Calculated properties

* amorphous-phase InGaZnO₄, Ga atom (neighbours O at 1.81, 1.84, 1.85 and 1.90 Å; nearest metal Zn at 3.05 Å; 3.14 Å from the defect) at interstitial H (charge 0; as H on metal; nearest metals Zn at 1.7 Å, In at 2.2 Å, Ga at 2.7 Å, Ga at 3.1 Å and Ga at 3.2 Å): LAK on r²SCAN geometries (remark: a learned potential made the glass; the structure isn't a minimum in HSE06; this form is never the stable one in HSE06) s contribution to the local spin moment in the PAW sphere -0.002 electrons, spin-up minus spin-down p occupancy of the atom's PAW sphere -0.003 electrons, d contribution to the atomic spin moment inside the PAW sphere 0.002 electrons